Computed values

crystal & space group & theory & remark & result \\
\hline
Ti3Mn4Al & P4/mmm & r2SCAN & - & maximum on-site magnetic moment 2.66 μ_B; magnetization 0.64 T; magnitude of the spin polarization at the Fermi level 51 % \\
Fe3 O6 Po1 Sr2 & P42/mmc & r2SCAN & the magnetic order is undecided & maximum on-site magnetic moment 3.50 μ_B; magnetization 0.00 T; E(lowest non-FM order) − E(FM) -482 meV per magnetic atom \\
Fe2 Pd1 Ru1 & Fm-3m & r2SCAN & - & maximum on-site magnetic moment 3.36 μ_B; magnetization 0.00 T; magnitude of the spin polarization at the Fermi level 0.00 %; E(lowest non-FM order) − E(FM) -110 meV per magnetic atom \\
Ti3Mn4GaH & P4/mmm & r2SCAN & - & maximum on-site magnetic moment 3.15 μ_B; magnetization 0.00 T; magnitude of the spin polarization at the Fermi level 0.00 % \\
Cr3 N2 & I4/mmm & r2SCAN+rVV10 & - & maximum on-site magnetic moment 2.34 μ_B; magnetization 0.48 T; magnitude of the spin polarization at the Fermi level 37 % \\
Cr9 Si7 & P312 & r2SCAN & - & maximum on-site magnetic moment 2.78 μ_B; magnetization 0.00 T; magnitude of the spin polarization at the Fermi level 0.00 %; E(lowest non-FM order) − E(FM) -107 meV per magnetic atom \\
Mg1 Mn3 Te6 & P-31c & r2SCAN & - & maximum on-site magnetic moment 4.11 μ_B; magnetization 0.47 T; magnitude of the spin polarization at the Fermi level 92 %; E(lowest non-FM order) − E(FM) 54 meV per magnetic atom \\
B1 Mn1 O5 Y1 & C2/m & r2SCAN+U & - & maximum on-site magnetic moment 2.58 μ_B; magnetization 0.00 T; E(lowest non-FM order) − E(FM) -16 meV per magnetic atom \\